Compound; Case; Method; Remark; Result
(010)-oriented monoclinic HfO₂ between (110)-oriented tungsten electrodes with an additional 5.6 oxygen atoms per square nanometre; "O vacancy (3.9 Å into the monoclinic HfO2(010) from the electrode's outer plane; nearest its centre are O at 2.0 Å, O at 2.2 Å and Hf at 2.2 Å) in a stack"; PBEsol on r2SCAN geometries; "atoms' shifts narrowly missed their lab check; one small model of the interface; includes a wider rearrangement of the stack"; "initial-state Hf 4f binding energy shift due to the defect, for a single atom 3.3 Å from the defect centre -0.02 eV; initial-state Hf 4f binding energy shift due to the defect, for a single atom 3.5 Å from the defect centre -0.23 eV; initial-state O 1s binding energy shift due to the defect, for a single atom 3.6 Å from the defect centre 0.01 eV; initial-state Hf 4f binding energy shift due to the defect, for a single atom 3.7 Å from the defect centre 0.01 eV"
amorphous HfO₂ on single-layer MoS₂; "O dangling bond (backed by three Hf) (charge 0; spin moment 1 μB; 2.0 Å into the amorphous HfO2 from the interface; nearest its centre are O at 0.0 Å, Hf at 2.1 Å and Hf at 2.2 Å) in a stack"; PBEsol on HSE06+D3(BJ) geometries; "atoms' shifts narrowly missed their lab check; one small model of the interface; the carrier is trapped on other atoms nearby"; "initial-state Hf 4f binding energy shift due to the defect, for a single atom 3.7 Å from the defect centre -0.02 eV; initial-state O 1s binding energy shift due to the defect, for a single atom 3.7 Å from the defect centre -0.07 eV; initial-state O 1s core-level shift (CLS) in binding energy due to the defect for a single atom at 3.8 Å from its centre (lower in value of 2 inequivalent sites there) -0.11 eV; defect-induced initial-state O 1s binding-energy shift for one atom 3.8 Å from the defect center (higher-valued of 2 site types at that distance) 0.38 eV"